We ran DFT-HSE06 on the (100) surface of BaMgBi2 intermetallic (P4/nmm, No. 129) (4.7 Å thin film) and found that its E_vac − E_VBM is 3.35 eV.
We ran DFT-HSE06 on the (11-20) surface of Ga4AlAs4Sb (R3m) (8.1 Å film) and found that its E_vac − E_VBM is 5.33 eV.
When ilmenite-type MnNaCl3 (10-11) (10.8 Å thin film) is calculated with DFT-HSE06, the E_vac − E_VBM is 6.96 eV.
When a (001) thin film of yttrium scandium antimonide (YScSb2) (slab thickness ca. 8 Å, Miller indices {110} in the underlying cubic lattice, P substitution at the outermost Sb positions) is calculated with HSEsol, the E_vac − E_VBM is 3.70 eV.
When a (010) thin film of lithium lead oxide (Li2PbO3) (thickness ≈ 14 Å) is calculated with HISS+SOC, the E_vac − E_VBM is 6.83 eV.
When Al2Ga3As4Sb (010) (Cm, No. 8) (4.1 Å thin film) is calculated with DFT-r2SCAN, the E_vac − E_VBM is 5.53 eV.
We ran r²SCAN+D3(BJ) on a sheet of AuInTe2 and found that its E_vac − E_VBM is 5.90 eV.
We ran PBEsol+D3(BJ) on the (11-20) surface of sodium cadmium phosphide (NaCd4P3) (R-3m, No. 166) (6.5 Å thin film) and found that its E_vac − E_VBM is 4.50 eV.
When a (110) thin film of thallium bismuth telluride (Tl5BiTe4) (approximately 9 Å thick, indexed in the unit cell of the ordered structure) is calculated with DFT-HSE06, the E_vac − E_VBM is 4.69 eV.
We ran HSE12 on Zn2Hg2STe3 (010) (Cm, No. 8) (8.7 Å thin film) and found that its E_vac − E_VBM is 5.98 eV.
When the (010) surface of potassium gold chloride (K5AuCl4) (C2/m, No. 12) (4.4 Å thin film) is calculated with HISS+SOC, the E_vac − E_VBM is 5.37 eV.
We ran DFT-HSE06 on the (11-20) surface of Ge9C (R3m) (3.9 Å film) and found that its E_vac − E_VBM is 5.09 eV.
When Cu2SiS3 (010) (Fdd2, No. 43) (16.5 Å thin film) is calculated with DFT-r2SCAN, the E_vac − E_VBM is 5.39 eV.
We ran rev-vdW-DF2 on a sheet of B2NAs (C2) (2 layers) and found that its E_vac − E_VBM is 5.44 eV.
We ran DFT (LDA) on a sheet of SnPtO4 (C2/m) (3 layers) and found that its E_vac − E_VBM is 7.70 eV.
We ran DFT-HSE06 on the (001) surface of lead fluoride (PbF3) (Fm-3m, No. 225) (4.5 Å thin film) and found that its E_vac − E_VBM is 9.25 eV.